We ran r2SCAN+rVV10 on CoPtSb6 (C2/m, no. 12) and found that its magnetic moment at the Co site is 0.70 Bohr magnetons and its magnetic moment at the Pt site is 0.07 Bohr magnetons.